DFT results

According to DFT-PBEsol, a film with its surfaces parallel to the (001) planes of IrO2 (iridium oxide) (about 10 Å thick, with Ge for the outermost Ir) has a vertical distance between the top and bottom atoms of 8.016 Å.

According to DFT-r2SCAN, a neutral tellurium vacancy (V_Te) (site 5 of 9) in a sheet of Bi5SbTe9 (30-atom cell) has a vertical distance between the top and bottom atoms of 7.521 Å, an average outward relaxation of the first-neighbor shell around the defect of -0.106 Å and a greatest distance moved by any host atom of 0.421 Å.

According to DFT-PBE, a neutral hafnium vacancy (V_Hf) in a sheet of HfO2 (hafnium oxide) (36-atom cell) has a vertical distance between the top and bottom atoms of 2.112 Å, an average outward relaxation of the first-neighbor shell around the defect of 0.208 Å and a greatest distance moved by any host atom of 0.209 Å.

According to rev-vdW-DF2, a 2D sheet of beta-H2CoO2 (2 layers) has a vertical distance between the top and bottom atoms of 8.731 Å and an avg. interlayer spacing of 4.636 Å.

According to DFT-r2SCAN, a tellurium substitutional on iodine (Te_I) in a sheet of ZrPI (6.25% Te) has a vertical distance between the top and bottom atoms of 3.295 Å, an average nearest-neighbor distance at the 3-coordinate dopant site of 2.971 Å and a relative change in area per atom of -0.560 %.

According to DFT-r2SCAN, a sulfur substitutional on chlorine (S_Cl) in a sheet of ordered VCl1.5Br1.5 (8.33% S) has a vertical distance between the top and bottom atoms of 2.879 Å and an average nearest-neighbor distance at the 2-coordinate dopant site of 2.236 Å.

According to DFT (LDA), a film with its surfaces parallel to the (001) planes of FeS2 (iron disulfide) (about 8 Å thick, with Te for the outermost S) (remark: doubtful) has a vertical distance between the top and bottom atoms of 7.491 Å and a distance from a substituent to the closest unsubstituted atom of the slab of 2.423 Å.

At the DFT (LDA) level, a phosphorus substitutional on sulfur (P_S) (site 1 of 3) in a sheet of ordered Hf0.5Zr0.5S1.5Se0.5 (8.33% P) shows a vertical distance between the top and bottom atoms of 3.144 Å, an average nearest-neighbor distance at the 3-coordinate dopant site of 2.515 Å and a relative change in area per atom of -1.146 %.

According to DFT (LDA), a neutral antimony-on-tellurium antisite defect (Sb_Te) (3-fold site) in a sheet of AsSbSTe2 (under +1.6% of biaxial strain in its plane, 35-atom cell) has a vertical distance between the top and bottom atoms of 6.968 Å, an average outward relaxation of the first-neighbor shell around the defect of -0.163 Å and a greatest distance moved by any host atom of 0.311 Å.

At the DFT-PBE level, a neutral tellurium-on-gallium antisite defect (Te_Ga) in a sheet of GaTe (gallium telluride) (under +2.4% of biaxial strain in its plane, 36-atom cell) shows a vertical distance between the top and bottom atoms of 5.151 Å, an average outward relaxation of the first-neighbor shell around the defect of 0.362 Å and a greatest distance moved by any host atom of 0.444 Å.

At the DFT-PBEsol level, a neutral chlorine vacancy (V_Cl) in a sheet of LuInAsCl (36-atom cell) shows a vertical distance between the top and bottom atoms of 4.918 Å, an average outward relaxation of the first-neighbor shell around the defect of 0.023 Å and a greatest distance moved by any host atom of 0.023 Å.

According to DFT-PBEsol, a film with its surfaces parallel to the (111) planes of Cd (cadmium) (about 13 Å thick, with Sb for the outermost Cd) (remark: doubtful) has a vertical distance between the top and bottom atoms of 10.60 Å.